Formula & Space group & Case & Method & Remark & Result \\
\hline
a single Pt adatom on Au(111) & - & - & GGA-PBEsol & the same calculation in r2SCAN+rVV10 missed its lab check on metal adatoms & E_ads (vs. isolated atom, negative = bound) -4.432 eV \\
monoclinic HfO₂ & P2₁/c, No. 14 & complex of tin replacing hafnium and an oxygen interstitial (Sn_Hf–Oᵢ), charge +1, spin 1/2, about C1 symmetry, nucleus: O with 3 Hf at 2.07 to 2.13 Å and 1 O at 2.18 Å, 2.18 Å from the atom with the most spin & HSE & - & site-projected net spin of p character (PAW sphere) 0.183 electrons \\
amorphous In2O3 & - & O atom (bonded to 3 In; 1.90 Å from the defect) at interstitial H (charge +1; as a hydroxyl; nearest metals In at 2.4 Å, In at 2.7 Å, In at 2.7 Å, In at 2.8 Å and In at 2.8 Å) & LAK on r²SCAN geometries & such values missed their lab check; a learned potential made the glass & ¹⁷O quadrupolar coupling constant C_Q 3.65 MHz \\
α-Al₂O₃ & - & complex of gallium replacing aluminum and interstitial hydrogen (Ga_Al–Hᵢ), charge 0, spin 1/2, about C3 symmetry, nucleus: Ga with 1 H at 1.86 Å and 6 O at 1.93 to 2.05 Å, part of the defect, 1.86 Å from the atom with the most spin & r²SCAN on HSE06 geometries & this charge is never the stable one & CQ(⁶⁹Ga) 0.38 MHz; local spin population from Voronoi analysis 0.004 electrons \\
SnS-type Janus monolayer SiGeTe₂ having Si–Te atoms on the top face and Ge–Te atoms on the bottom face & - & in a form with the polar displacement along the diagonal, on its own relaxed lattice & GGA-PBEsol & not checked against measurements; the gap closes, so it's sensitive to the k-mesh & energy difference ΔE relative to the polar phase 6.34 meV per 4-atom cell \\
F⁻-mediated splitting of SiH₂(OH)-Ge(SiH₃)₃ (SiGe model cluster) at its Si–Ge bond under aqueous conditions & - & 3 further explicit waters, etchant at 1 mol/L, associative path & LC-ωPBE-D3(BJ)/SMD//B3LYP-D4 & this method missed its lab check & Gibbs energy change ΔG for forming the prereaction complex from the separated reactants at 25 °C 23.1 kJ/mol; G(TS1) − G(separated reactants) for Si–F formation at 25 °C 42.5 kJ/mol; relative free energy of the bond-cleaved second intermediate bearing a new group on its center (25 °C, sum of isolated reactants set to zero) 21.8 kJ/mol; G_rel of the 3rd TS (H transfer, T = 25 °C, zero at separated reactants) 38.0 kJ/mol; G_rel of the product complex (25 °C, reference: infinitely separated reactants) -23.5 kJ/mol \\
O₂ on Me-amd-precovered Ru(10-15) (2.4 Me-amd/nm²) & - & 1.69 nm² cell, Me-amd: N,N'-dimethylacetamidinate & optB88-vdW//rev-vdW-DF2 & the same calculation in rev-vdW-DF2 missed its lab check on clean surfaces; an adsorbed state may be short-lived; it may split as it lands; the clean surface's cell may differ in width & coverage-induced change in adsorption energy from the clean surface (positive if weaker) 0.49 eV \\
Rh(CH₂CHCH₂)* on Al/Rh-terminated RhAl(110) precovered with 3.0 Cl*/nm² & - & 1.01 nm² cell & r²SCAN+rVV10//rev-vdW-DF2 & the same calculation in rev-vdW-DF2 missed its lab check on clean surfaces; the layer rearranges into a higher form than its reference, and a lower one may exist & E_form (ref. Rh(s), CH₄(g), H₂(g)) 3.18 eV; coverage-induced change in adsorption energy from the clean surface (positive if weaker) 0.03 eV \\
third transition state in the aqueous cleavage of the Si-C bond of SiF3-CH2F (a cluster model of a low-k film, as made or after a plasma) by F⁻ & - & 3 further explicit waters, etchant at 1 mol/L, associative path; at this point: Si-C breaks and H transfer & B3LYP-D4/C-PCM & - & length of the Si–C bond to the leaving group 2.325 Å; magnitude of the imaginary wavenumber 1544 cm^-1 \\
one Cr atom on free-standing pristine monolayer h-BN, at 2% biaxial tension & - & where it lands, in a periodic sheet of 72 atoms & r²SCAN+rVV10 & - & HOMO energy relative to the vacuum level on the atom's side -3.71 eV; LUMO energy relative to the vacuum level on the atom's side -1.52 eV \\
monoclinic ZrO₂ & P2₁/c, No. 14 & complex of silicon replacing zirconium and titanium replacing zirconium (Si_Zr–Ti_Zr), charge +1, spin 1/2, about C1 symmetry, nucleus: Zr with 7 O at 2.04 to 2.27 Å, 2.24 Å from the atom with the most spin & DD-PBE0 on HSE06 geometries & a lower, rearranged state exists; the isotropic part lacks core polarization & ⁹¹Zr anisotropic hyperfine coupling constant b (A∥ = a + 2b) 0.28 MHz \\
Ti-for-Si substitution near the SiO₂/Si₃N₄ interface & - & 1.1 Å into the amorphous SiO2 from interface 2, at a site bonded to 1 N + 3 O & HSE & one site in one model; this method missed its lab check & thermodynamic charge-state transition energy (0/-1) measured from the valence band top of amorphous Si₃N₄ 2.79 eV; Ec − E(0/-1), amorphous Si₃N₄ 1.65 eV; thermodynamic charge-state transition energy (0/-1) measured from the valence band top of amorphous SiO₂ 5.13 eV; Ec − E(0/-1), amorphous SiO₂ 2.34 eV \\
amorphous Ga-Zn oxide (Ga:Zn = 1:1) & - & O atom (bonded to 3 Ga; 3.80 Å from the defect) at an O vacancy (charge +2; the missing O was bonded to 1 Ga and 3 Zn; nearest metals Ga at 2.1 Å, Zn at 2.7 Å, Zn at 2.8 Å, Zn at 2.9 Å and Ga at 3.2 Å) & LAK on r²SCAN geometries & such values missed their lab check; a learned potential made the glass; includes a lasting rearrangement of the glass & ¹⁷O quadrupolar coupling constant C_Q 5.24 MHz \\
In-Ga-Zn oxide (amorphous, 2:3:1 metal atomic ratio) & - & O atom (bonded to 1 In and 2 Ga; 3.66 Å from the defect) at interstitial H (charge +1; as a hydroxyl; nearest metals Zn at 2.3 Å, Ga at 2.6 Å, In at 2.6 Å, In at 2.7 Å and Ga at 2.9 Å) & HSE06 on r²SCAN geometries & such values missed their lab check; a learned potential made the glass & ¹⁷O quadrupolar coupling constant C_Q 4.96 MHz \\
Si₂CN₄ & Aea2, No. 41 & palladium replacing silicon (Pd_Si) & HSE & - & zero-phonon line energy E_ZPL for capture of a hole by the defect with charge -2 3.02 eV; Franck–Condon shift for hole capture at charge -2 0.72 eV; mean energy of the phonons coupled to hole capture by a centre of charge -2 96 meV; classical barrier ΔEb for non-radiative hole capture in the -2 charge state 1.84 eV; vertical emission energy for radiative hole capture by the -2 state 2.30 eV; emission bandwidth at room temperature for hole capture by a center of charge -2 0.64 eV \\
MoSi2 & I4/mmm & free-standing 2.94 nm thick (110) film, 13 atomic layers, with 5.6 N atoms/nm² adsorbed in an ordered layer on the top face, 300 K, current along [1-10] & r²SCAN & not checked against measurements & ballistic conductance per unit width at E − EF = -0.2 eV 5.02 G₀/nm; ballistic conductance per unit width at E − EF = -0.1 eV 4.20 G₀/nm; ballistic conductance per unit width at E − EF = +0.1 eV 7.87 G₀/nm; ballistic conductance per unit width at E − EF = +0.2 eV 7.93 G₀/nm \\
amorphous-phase CaMgSi₂O₆ & - & one Ar atom, at one cell's bottleneck, in a ring of 1 Ca, 2 Mg, 3 Si and 6 O atoms, centred 1.12 Å from the nearest atom of the undisturbed glass, closest contact Ar to O 2.60 Å & r²SCAN on r²SCAN+rVV10 geometries & not checked against measurements; a learned potential made the glass; bonds of the glass change & ETS − E_gas for permeation (TS: highest point of the easiest path through the glass, gas: free-gas reference state) 2.33 eV; migration energy Em (deepest site to the peak of the lowest-barrier path across the glass) 1.40 eV \\
SiH₃SiH₂* on Ni/Si-terminated NiSi(111) precovered with 6.9 Cl*/nm² & - & 1.16 nm² cell & rev-vdW-DF2 & - & shortest bond from adsorbate Si to surface Si 2.35 Å; smallest bond length between Si of the adsorbate and Ni of the surface 2.41 Å; smallest bond length between H of the adsorbate and Ni of the surface 1.62 Å; longest intra-adsorbate Si-H bond length 1.61 Å; d(Si–Si) in the adsorbate 2.35 Å \\
amorphous InGaZnO₄ with 6.9 OH/nm² & - & band of the bend of OH bonded to Ga (the higher in wavenumber of 2 such; one mode per cell) at the reacting site before the step O-H* + O-ZnEt* → (O)2Zn* + C2H6 (earlier: ZnEt2 binds at O-H and loses Et as C2H6), 1.2 nm² cell & r²SCAN+rVV10 & not checked against measurements; one small patch, and a learned potential made the glass & infrared intensity I⊥ (per cell, field perpendicular to the surface plane) 17 km/mol \\
interstitial O near the interface of amorphous SiO2 on amorphous InGaZnO4 (model 2) & - & 1.1 Å into the amorphous SiO2 from interface 2, bonded to 1 In + 1 O at charge +1, bonded to 3 In at charge -2, Fermi level at the VBM of amorphous InGaZnO4, against O2 molecules & HSE & one site in one model; its depth differs with its charge; not checked against measurements & formation energy (q = +1) 0.19 eV \\
wurtzite GaN & P6₃mc, No. 186 & interstitial tungsten (Wᵢ), charge +1, spin 1/2, about Cs symmetry, nucleus: Ga with 4 N at 1.89 to 1.98 Å and 1 W at 2.57 Å, 2.57 Å from the atom with the most spin & DD-PBE0 on HSE06 geometries & the isotropic part lacks core polarization & ⁶⁹Ga isotropic hyperfine coupling -31.7 MHz; ⁶⁹Ga anisotropic hyperfine parameter b (A∥ = a + 2b) 2.78 MHz \\
the reaction Ni(CH2CHCH2)Cp(g) + 2 SiH4(g) → NiSi2(s) + CpH(g) + 3/2 C2H2(g) + 9/2 H2(g) & - & - & ωB97M(2) with measured sublimation enthalpies and rev-vdW-DF2's formation energy of the solid & the same calculation in ωB97M-V missed its lab check & enthalpy of reaction at 298 K 2.48 eV \\
In-Ga-Zn oxide (amorphous, 1:3:2 metal atomic ratio) & - & O atom (bonded to 1 In and 2 Ga; 3.92 Å from the defect) (the higher in coupling of 2 such) at interstitial H (charge +1; as a hydroxyl; nearest metals Ga at 2.4 Å, Ga at 2.5 Å, Ga at 2.5 Å, Zn at 2.6 Å and In at 3.1 Å) & HSE06 on r²SCAN geometries & such values missed their lab check; a learned potential made the glass & ¹⁷O quadrupolar coupling constant C_Q 6.16 MHz \\
aqueous-phase ligand substitution [Ge(H₂O)₄]²⁺ + C₃H₂O₄²⁻ → [Ge(C₃H₂O₄)(H₂O)] + 3 H₂O & - & ligand, in any protonation state: malonate & r²SCAN-D4/SMD//B3LYP-D4 with 12 explicit outer waters & the same calculation in ωB97M-V/SMD missed its lab check; the method's mean absolute error on like measurements is 2.9 log units & log K for binding at 25 °C 10.1 \\